{"compound": "BF4Rb", "space_group": "R3m, No. 160", "system": "start: r²SCAN", "method": "GW (G0W0@r2SCAN)", "calculated energy band gap [eV]": 13.27}
{"compound": "BaF2", "space_group": "P-62m", "method": "HSE06", "calculated energy band gap [eV]": 8.42, "lab value": "BaF2 (Fm-3m): band gap 10.6 eV"}
{"compound": "Ba2GeP4", "space_group": "I-42d", "method": "DD-r2SCANH with spin-orbit coupling", "calculated energy band gap [eV]": 1.46}
{"compound": "Bi2O4RbTl", "space_group": "P1, No. 1", "method": "HSE06", "calculated energy band gap [eV]": 2.80}